{"formula": "the aqueous cleavage of the Cd-S bond of Cd(OH)(H2O)2-SH (a cluster model of CdS) by H3PO4", "case": "3 further explicit waters, etchant at 1 mol/L, direct path with no adduct", "xc": "ωB97M-V/C-PCM//B3LYP-D4", "remark": "this method missed its lab check; includes the metal's uptake of water; the metal may hold too few waters", "Gibbs energy of the reactant complex relative to the separated reactants (25 °C) [kJ/mol]": -56.2, "Gibbs energy of the transition state relative to the separated reactants (2 Cd-O bonds form and Cd-S breaks, 25 °C) [kJ/mol]": -19.9, "Gibbs energy of the product complex relative to the separated reactants (25 °C) [kJ/mol]": -11.5}
{"formula": "hydroxylated MgO(111) surface with 13.1 bridging OH groups per nm²", "case": "O atom (in C5H5MgO3; bonded to 2 O) of the adsorbed product of the step O-Mg(C5H5)* + O3 → O-Mg(C5H5O3)* (earlier: MgCp2 binds at O-H and loses Cp as CpH), coverage 1.09 per nm²", "xc": "r²SCAN on r²SCAN+rVV10 geometries", "remark": "the product may have lower forms; less sure, as electrons probably drifted into a level that the hole pulls down", "Bader charge of O (with the core hole, counting its charge) [e]": 0.00, "adsorbate's gain of Bader electrons with the core hole (which overstates the charge transfer)": 0.11}
{"formula": "TaSi2", "sg": "P6222", "case": "free-standing 0.59 nm diameter [2-1-10] nanowire, 9 atoms per repeat, as Ta3Si6", "xc": "r2SCAN meta-GGA", "remark": "partly reconstructed from the ideal cut", "mean change in bond length on relaxing from the ideal cut [%]": 1.8, "largest distance between nuclei across the wire [Å]": 5.5}
{"formula": "amorphous In-Ga-Zn oxide (In:Ga:Zn = 5:1:6)", "case": "In atom (with a share of the trapped electrons; neighbours O at 2.10, 2.13, 2.22 and 2.27 Å; nearest metal Zn at 2.84 Å; 2.43 Å from the defect) at an O vacancy holding one H (charge -1; as H on metal; the missing O was bonded to 1 In and 2 Zn; nearest metals Zn at 1.9 Å, Zn at 2.0 Å, In at 2.4 Å, In at 2.7 Å and Zn at 2.8 Å)", "xc": "r2SCAN meta-GGA", "remark": "not checked against measurements; a learned potential made the glass; metals trap two of the electrons, and in HSE06 such forms are almost never as stable as charge +1; without the cell's charged background, about 0.2 eV higher per unit of positive charge; with the core hole its sign may differ", "initial-state In 1s binding-energy shift (relative to its element's mean in the defect-free film) [eV]": 0.48, "initial-state In 1s binding-energy shift (relative to the same atom without the defect) [eV]": 0.59}
{"formula": "wurtzite GaN", "sg": "P6_3mc, No. 186", "case": "complex of a Be-for-Ga substitution and a P-for-N substitution, charge 0, Cs symmetry", "xc": "r2SCAN meta-GGA", "mean distance from Be to 3 N neighbours (for the defect's Be) [Å]": 1.735, "net spin moment [μB]": 1}
{"formula": "the aqueous oxidation of the Al-Sb bond of AlCl2(H2O)-SbH2 (a cluster model of AlSb) by Br2", "case": "3 further explicit waters, etchant at 1 mol/L, one-step oxidation", "xc": "ωB97M-V/C-PCM//B3LYP-D4", "remark": "this method missed its lab check; no saddle was found, so a constrained structure stands in for it; includes the metal's uptake of water; the metal may hold too few waters", "Gibbs energy of the transition state relative to the separated reactants (Sb-Br forms, Al-Sb breaks and Br-Br breaks, 25 °C) [kJ/mol]": -5.0}
{"formula": "Sn-substituted GaN (P63mc, N-site dopant fraction 6.25%, dopant concentration 2.7×10²¹ cm⁻³)", "case": "periodic array of neutral dopants, at the undoped r2SCAN lattice, no spin-orbit coupling", "xc": "r2SCAN meta-GGA", "remark": "not checked against measurements", "computed mean energy of the lowest minority-spin impurity band in the gap (above the valence band edge) [eV]": 0.98, "computed bottom of the lowest minority-spin impurity band in the gap (above the valence band edge) [eV]": 0.40, "computed top of the lowest minority-spin impurity band in the gap (above the valence band edge) [eV]": 1.28, "filling of the lowest minority-spin impurity band in the gap [%]": 100, "share on Sn of the lowest minority-spin impurity band in the gap [%]": 35, "share on Sn's neighbors of the lowest minority-spin impurity band in the gap [%]": 31}
{"formula": "near-interfacial V_O in an amorphous La2O3/SiO2 bilayer, both layers amorphous", "case": "2.4 Å into the amorphous La2O3 from interface 1, total charge 0, reaction: the O vacancy + H2 → 2 H on its cations", "xc": "r2SCAN meta-GGA", "remark": "one path at one site in one model; the start was held apart, and is no minimum; a lower spin state wasn't relaxed; not checked against measurements", "reaction energy (final less initial state) [eV]": -1.66}
{"formula": "Si substituting for Al at the Σ5 (310)[001] symmetric tilt grain boundary in θ-CuAl2", "case": "2.2 solute atoms per nm²", "xc": "r2SCAN meta-GGA", "remark": "may include another fault beside the boundary", "shortest Si-Cu distance [Å]": 2.46, "shortest Si-Al distance [Å]": 2.54, "Bader charge of the Si solute [e]": -1.38, "expansion normal to the boundary, relative to the clean one [Å]": -0.02}
{"formula": "bare Mo(110)", "case": "band of the C-H stretch of CH3 bonded to N (the higher in wavenumber of 2 such; 2 modes per cell) at the reacting site before the step NMe2* → NMe* + CH3* (earlier: NMe2 is adsorbed alone), 1.1 nm² cell", "xc": "r²SCAN+rVV10", "remark": "not checked against measurements", "infrared intensity (per cell, field normal to the surface) [km/mol]": 64}
{"formula": "Mo2C", "sg": "Pbcn, No. 60", "case": "In in solid solution, rich limits set by the pure elements or spontaneous vacancies, ignoring other compounds", "xc": "PBEsol on r²SCAN geometries", "remark": "not checked against measurements", "equilibrium activation energy of diffusion as an interstitial, from its most stable site (Mo-rich) [eV]": 5.53, "equilibrium activation energy of diffusion as an interstitial, from its most stable site (C-rich) [eV]": 5.83}
{"formula": "dissociation of adsorbed Co(CO)3(NO) into adsorbed Co(CO)3 and NO on Si-terminated CoSi2(111) with 5.4 preadsorbed Co atoms per nm²", "case": "1.12 nm² cell", "xc": "harmonic transition-state theory on optB88-vdW//rev-vdW-DF2", "remark": "the same calculation in rev-vdW-DF2 missed its lab check on clean surfaces' barriers; an adsorbed state may be short-lived; it may split as it lands; may be too fast, as any rise to the separated fragments isn't counted", "log10 of the forward rate constant in s⁻¹ (200 °C)": 5.2, "log10 of the forward rate constant in s⁻¹ (300 °C)": 6.7, "log10 of the forward rate constant in s⁻¹ (400 °C)": 7.7}
{"formula": "a-Ta2O5 (4.7 OH/nm²)", "case": "etch step *Ta + *OH + HF(g) → *Ta-F + H2O(g) (HF turning OH into H2O), at a site with one Ta that starts bonded to O at 1.90, O at 1.90, O at 1.90, O at 2.04, O at 2.09 and O at 2.10 Å, 1.27 nm² cell", "xc": "HSE06-D3(BJ)//r²SCAN+rVV10", "remark": "not checked against measurements; a better way to the gas may need less; a higher saddle may lie on the way; one patch of a glass that a learned potential made; other bonds change too; the saddle covers only a later part of the step; the surface is metastable, as it has a lower form", "overall barrier (largest rise from any state to a later one, desorption included) [eV]": 1.44}
{"formula": "V-doped Σ11 (113)[1-10] symmetric tilt grain boundary in fcc Rh", "case": "one solute atom per 0.84 nm²", "xc": "r2SCAN meta-GGA", "remark": "only its sign was checked against measurements", "Rice-Wang change in the work of separation per solute atom (negative if embrittling) (solute at its most stable site on either fracture surface) [eV]": -0.07, "change in the work of separation per area (solute at its most stable site on either fracture surface) [J/m²]": -0.01}
{"formula": "amorphous Al2O3 on an amorphous InGaZnO4 substrate", "case": "O vacancy with added N (charge 0; spin moment 1 μB; 1.4 Å into the amorphous Al2O3 from the interface; nearest its centre are N at 0.0 Å, Al at 1.8 Å and Al at 1.9 Å) in a stack", "xc": "PBEsol on HSE06 geometries", "remark": "atoms' shifts narrowly missed their lab check; one small model of the interface", "initial-state Al 2p binding-energy shift caused by the defect (one atom 1.8 Å from the defect's centre) [eV]": -0.33, "initial-state Al 2p binding-energy shift caused by the defect (mean over 2 atoms 1.9 Å from the defect's centre) [eV]": -0.34, "initial-state O 1s binding-energy shift caused by the defect (one atom 2.7 Å from the defect's centre) [eV]": -0.03, "initial-state O 1s binding-energy shift caused by the defect (one atom 2.8 Å from the defect's centre, the lower in value of 2 sorts there) [eV]": -0.12, "initial-state O 1s binding-energy shift caused by the defect (one atom 2.8 Å from the defect's centre, the higher in value of 2 sorts there) [eV]": 0.06, "initial-state O 1s binding-energy shift caused by the defect (mean over 2 atoms 2.9 Å from the defect's centre, the lower in value of 2 sorts there) [eV]": -0.07}
{"formula": "α-cristobalite SiO2(101) surface with 4.9 single silanol groups/nm²", "case": "reaction La-O-H* + Zr(NMe2)4 → La-O-Zr(NMe2)3* + HNMe2 (next cycle's ligand exchange; following O-H* + LaCp3 → O-La(C5H5)2* + CpH and then O-La(C5H5)2* + H2O → O-La(C5H5)(OH)* + CpH and then O-La(C5H5)(OH)* + H2O → O-La(OH)2* + CpH; the grafted La is bonded to two O and two OH of the surface), 1.63 nm² cell", "xc": "r²SCAN+rVV10", "remark": "this method missed its lab check on barriers; a barrierless path may exist; a lower path may exist; other bonds change too; the starting surface has a lower form", "activation barrier (from the adsorbed state) [eV]": 0.93}